Compound & Space group & Method & Magnetisation [T] \\
\hline
Li$_{4}$Co$_{3}$Fe(PO$_{4}$)$_{4}$ & Pm, no. 6 & r2SCAN+U & 0.041 \\
CuSb$_{2}$Xe$_{4}$F$_{20}$ & I-4, no. 82 & r2SCAN+rVV10 & 0.025 \\